Computed values

Al₃ScMgSiN₆ [P2₁]
functional: HSE
calculated electronic band gap: 3.69 eV

GaRbTe₂ [I4/mcm]
functional: HSE
calculated electronic band gap: 1.54 eV

magnesium indium telluride [I4̄2m], start: r²SCAN
functional: GW (G₀W₀@r2SCAN)
calculated electronic band gap: 1.71 eV

niobium oxide phosphate [P1]
functional: HSE
calculated electronic band gap: 3.43 eV

BiCaK [P4/nmm]
functional: HSE
calculated electronic band gap: 1.48 eV

L12 trinickel aluminide
functional: r²SCAN
calculated electronic band gap: 0.00 eV
observed: band gap = 0 eV (Cu3Au type, a metal, no gap)

InScO₂ [R3m]
functional: HSE
calculated electronic band gap: 0.00 eV

CoInO3 [R3c], no spin
functional: r2SCAN+U
calculated electronic band gap: 1.89 eV

GeCl₃ [R3̄]
functional: DD-RSH-CAM with spin-orbit coupling
calculated electronic band gap: 6.98 eV

Ti3Cr3BP2 [P-62m]
functional: r²SCAN
calculated electronic band gap: 0.00 eV

AlIr₂Ti₂B₂ [Cmmm]
functional: r²SCAN
calculated electronic band gap: 0.00 eV

CuCsSe [Cmcm]
functional: HSE
calculated electronic band gap: 2.52 eV